Calculated properties

- polar Pca2₁ Hf$_{0.5}$Zr$_{0.5}$O$_{2}$ with cation-site fractions of 3.12% Ga and 3.12% Ta, unstressed, one Hf$_{15}$Zr$_{15}$GaTaO$_{64}$ SQS, uniform polarization inversion, polar → tetragonal → reversed polar: DFT-r2SCAN (remark: not checked against measurements) energy barrier for polarization reversal 43.8 meV per formula unit, energy of the switched state relative to the initial state, with the dopant sites unchanged 0.6 meV per formula unit, P$_{s}$ = ΔP/2 along the c axis 49.6 μC cm⁻²
- polar orthorhombic (Pca21) Hf0.5Zr0.5O2 with Ti on 6.25% of the cation sites, (001) film at +1% biaxial strain, one quasi-random Hf15Zr15Ti2O64 cell, lowest unconstrained path found for polarization reversal in 32 formula units: DFT (LDA) (remark: not checked against measurements; the path passes a structure below both polar states) energy barrier for polarization reversal 36.3 meV per formula unit
- polar Pca2₁ HfO$_{2}$ with cation-site fractions of 6.25% La and 6.25% Ta, unstressed, one Hf$_{28}$La$_{2}$Ta$_{2}$O$_{64}$ SQS, uniform polarization inversion, polar → tetragonal → reversed polar: DFT-r2SCAN (remark: not checked against measurements) energy barrier for polarization reversal 56.7 meV per formula unit, energy of the switched state relative to the initial state, with the dopant sites unchanged -6.0 meV per formula unit, P$_{s}$ = ΔP/2 along the c axis 49.8 μC cm⁻²
- wz-ZnO with a cation-site Cd concentration of 25%, zero stress, one Zn$_{36}$Cd$_{12}$O$_{48}$ SQS supercell, best unconstrained minimum-energy path found for switching 48 f.u.: DFT (LDA) (remark: not checked against measurements) energy barrier for polarization reversal 58.6 meV per formula unit
- polar Pca2₁ HfO$_{2}$ with cation-site fractions of 6.25% La and 3.12% W, unstressed, one Hf$_{29}$La$_{2}$WO$_{64}$ SQS, uniform polarization inversion, polar → tetragonal → reversed polar: DFT (LDA) (remark: not checked against measurements) energy barrier for polarization reversal 50.0 meV per formula unit, energy of the switched state relative to the initial state, with the dopant sites unchanged -9.9 meV per formula unit, P$_{s}$ = ΔP/2 along the c axis 54.3 μC cm⁻²
- polar o-ZrO$_{2}$ with 12.5% of the cations replaced by Te, stress-free cell, one SQS of composition Zr$_{28}$Te$_{4}$O$_{64}$, uniform +P to -P reversal, polar ↔ spacer layers: HSE06 on r2SCAN+rVV10 geometries (remark: not checked against measurements) energy barrier for polarization reversal 71.5 meV per formula unit
- polar orthorhombic (Pca21) ZrO2 with Pb on 3.12% of the cation sites and compensating vacancies on 1.56% of the O sites, stress-free, one quasi-random Zr31PbO63 cell, uniform polarization reversal with oxygen crossing the cation planes, through Pbcm: DFT-r2SCAN (remark: not checked against measurements) energy barrier for polarization reversal 136.0 meV per formula unit, energy of the switched state relative to the initial state, with the dopant sites unchanged 0.0 meV per formula unit, P$_{s}$ = ΔP/2 along the c axis 66.2 μC cm⁻²
- polar orthorhombic Hf$_{0.5}$Zr$_{0.5}$O$_{2}$ (space group 29) with cation-site Gd at 6.25% and compensating O vacancies on 1.56% of the O sublattice, +1% biaxially strained (111) film, disorder represented by a single Hf$_{15}$Zr$_{15}$Gd$_{2}$O$_{63}$ SQS, concerted polarization flip along the tetragonal pathway: r2SCAN+rVV10 (remark: not checked against measurements; the tetragonal structure is distorted) energy barrier for polarization reversal 46.0 meV per formula unit, energy of the switched state relative to the initial state, with the dopant sites unchanged 18.7 meV per formula unit, P$_{s}$ = ΔP/2 along the c axis 46.5 μC cm⁻², spontaneous polarisation normal to the film surface, P$_{s}$,⊥ 26.7 μC cm⁻²
- ZrO$_{2}$ in the polar orthorhombic Pca2_1 structure doped with Ge at 3.12% of cation sites and containing uncompensated O vacancies at 3.12% of O sites, stress-free, single Zr$_{31}$GeO$_{62}$ special quasirandom structure, collective polarization reversal through the Pbcm intermediate with oxygen crossing the cation planes: r2SCAN+rVV10 (remark: not checked against measurements) energy barrier for polarization reversal 120.2 meV per formula unit, energy of the switched state relative to the initial state, with the dopant sites unchanged 22.7 meV per formula unit, P$_{s}$ = ΔP/2 along the c axis 68.4 μC cm⁻²
- polar orthorhombic (Pca21) ZrO2 with Be on 3.12% of the cation sites and compensating vacancies on 1.56% of the O sites, stress-free, one quasi-random Zr31BeO63 cell, lowest unconstrained path found for polarization reversal in 32 formula units: HSE06 on r2SCAN+rVV10 geometries (remark: not checked against measurements) energy barrier for polarization reversal 19.3 meV per formula unit
- calcium- and titanium-codoped wurtzite AlN, with 12.5% and 12.5% of cation sites occupied, respectively, unstressed, one Al$_{36}$Ca$_{6}$Ti$_{6}$N$_{48}$ SQS, uniform polarity inversion across the flat-layer hexagonal state: DFT-PBEsol (remark: not checked against measurements) energy barrier for polarization reversal 129.3 meV per formula unit, energy of the switched state relative to the initial state, with the dopant sites unchanged -4.6 meV per formula unit, P$_{s}$ = ΔP/2 along the c axis 121.3 μC cm⁻²
- polar orthorhombic HfO$_{2}$ (space group 29) with cation-site Ba at 3.12% and compensating O vacancies on 1.56% of the O sublattice, ε = +3% (biaxial), (001) film, Hf$_{31}$BaO$_{63}$ SQS supercell, uniform P reversal, oxygen moving across the cation planes via a Pbcm structure: DFT (LDA) (remark: not checked against measurements) energy barrier for polarization reversal 152.6 meV per formula unit, energy of the switched state relative to the initial state, with the dopant sites unchanged -0.1 meV per formula unit, P$_{s}$ = ΔP/2 along the c axis 68.6 μC cm⁻²
- polar orthorhombic HfO$_{2}$ (space group 29) with cation-site Sr at 3.12% and compensating O vacancies on 1.56% of the O sublattice, +3% biaxially strained (001) film, disorder represented by a single Hf$_{31}$SrO$_{63}$ SQS, concerted polarization flip, polar and spacer layers exchanging roles: HSE06 on r2SCAN+rVV10 geometries (remark: not checked against measurements; the path passes a structure below both polar states; may be too low, as this method's own top may lie elsewhere) energy barrier for polarization reversal 5.7 meV per formula unit
- polar Pca2₁ HfO$_{2}$ with cation-site fractions of 12.5% La and 6.25% Mo, stress-free, single Hf$_{26}$La$_{4}$Mo$_{2}$O$_{64}$ special quasirandom structure, collective polarization reversal through the Pbcm intermediate with oxygen crossing the cation planes: DFT-r2SCAN (remark: not checked against measurements) energy barrier for polarization reversal 175.8 meV per formula unit, energy of the switched state relative to the initial state, with the dopant sites unchanged 0.5 meV per formula unit, P$_{s}$ = ΔP/2 along the c axis 76.6 μC cm⁻²
- polar o-ZrO$_{2}$ with 6.25% of the cations replaced by Ce, (111) film, ε$_{xx}$ = ε$_{yy}$ = 0%, single SQS cell (Zr$_{30}$Ce$_{2}$O$_{64}$), lowest unconstrained switching pathway found, 32 f.u. switched: r2SCAN+rVV10 (remark: not checked against measurements) energy barrier for polarization reversal 30.8 meV per formula unit
- polar orthorhombic Hf$_{0.5}$Zr$_{0.5}$O$_{2}$ (Pca2₁) with N on 3.12% of anion sites, charge-compensated by vacancies on 1.56% of O sites, stress-free, single Hf$_{16}$Zr$_{16}$O$_{61}$N$_{2}$ special quasirandom structure, collective polarization reversal through the Pbcm intermediate with oxygen crossing the cation planes: r2SCAN+rVV10 (remark: not checked against measurements) energy barrier for polarization reversal 163.8 meV per formula unit, energy of the switched state relative to the initial state, with the dopant sites unchanged 18.0 meV per formula unit, P$_{s}$ = ΔP/2 along the c axis 67.3 μC cm⁻²